Calculated properties

compound  case  method  remark  Bader charge on the reacting O atom in the transition state [e]  Bader charge on the reacting H atom in the transition state [e]  Bader charge on the reacting Ru atom in the transition state [e]  Bader charge on the reacting C atom in the transition state [e]
a-SiO2 with a surface OH coverage of 4.1 per nm²  reaction O-H* + Ru(EtCp)2 → O-Ru(EtCp)* + EtCpH (Ru(EtCp)2 = bis(ethylcyclopentadienyl)ruthenium) at a full inhibitor layer of acetylacetone (enol) (bound by Hacac → C5H7O2* + H*; 0.7 per nm²), 1.45 nm² surface unit cell  r²SCAN+rVV10  one patch of a glass that a learned potential made; the slab has a lower form  -1.45  0.47  0.73  -0.20